First-principles data

[ωB97X-D3(BJ)] gaseous ZnMe2(SMe2)⁺, doublet, cation of: (dimethyl sulfide)dimethylzinc: maximum Hirshfeld α − β electron population of any one Me ligand = 0.71, Hirshfeld spin population on the dimethyl sulfide ligand = 0.02